First-principles data

Compound; Symmetry; System; Theory; Result
CuAu-ordered copper aluminum disulfide; -; under 9 GPa; PET-MAD-S 1.6+D3(BJ) (machine-learned potential); "lattice thermal conductivity (κ_xx + κ_yy + κ_zz)/3 at 300 K 6.255 W m⁻¹ K⁻¹; phonon thermal conductivity κ_ph in the plane normal to c at 300 K 7.094 W m⁻¹ K⁻¹; κ_L,c(300 K) 4.576 W m⁻¹ K⁻¹; Tr(κ_L)/3 at 300 K with zero isotopic mass variance 6.297 W m⁻¹ K⁻¹"
In3AlAs2SbP; Cm; -; PBEsol; formation enthalpy -0.2 eV per atom